Simulation summary

Tl₂H₂IBr₃ (Fmm2) was studied in rVV10, where its mixing enthalpy with respect to I4/mcm TlHBr₂ and I4/mcm TlHI₂ equals 4.946 meV atom⁻¹.